DFT results

* Ga2SeS, two-dimensional (2D) nanosheet, biaxial strain ε_∥ = +1.5%: PBEsol energy relative to the unstrained cell 3.546 meV/atom, mean in-plane stress, positive in tension 1.415 N/m
* tetragonal BaSnO2 (space group P4mm): rev-vdW-DF2 energy of formation -2.1 eV/atom